Calculations on 1T-niobium diselenide (P-3m1) (shear strain of +5.4% between the [11-20] and [0001] directions) with BEEF-vdW yield a lowest zone-centre optic mode frequency (negative when imaginary) of 140.8 cm-1. With r²SCAN, we obtain for Ba3Hf2PbO9 (P-3m1) a cell length a of 5.953 angstrom, a c of 7.295 angstrom, a crystallographic density D_x of 8.307 g/cm^3 and a ⟨d_NN⟩ of 2.261 angstrom. With MACE-MPA-0 (machine-learned potential), we obtain for ordered Cd0.5Zn0.5Te (Pmm2) a mean atomic volume of 33.2 Å3/atom. With MGGAC, we obtain for ordered Zr0.5Ti0.5S2 (P-3m1) (under biaxial strain of -2.25% in the (0001) plane, other dimensions fixed) a calculated minimum direct energy gap of 0.968 eV. Calculations on Nb3CN2 (Ima2) with SevenNet-0 (machine-learned potential) (remark: without LO-TO splitting) yield a highest optical phonon frequency at Γ of 651 cm-1. Calculations on ordered Ga0.4Al0.6N (R3m) with r²SCAN yield a mean atomic volume of 10.8 Å3/atom. Calculations on Li2CdZnAs2 (R3m) with DFT-LDA yield a mean atomic volume of 18.1 Å3/atom. Calculations on Al5P2As2Sb (I-4m2) with DFT-LDA (remark: doubtful: it includes the strain energy of another functional's geometry) yield a ΔE_f of -0.42 eV atom⁻¹.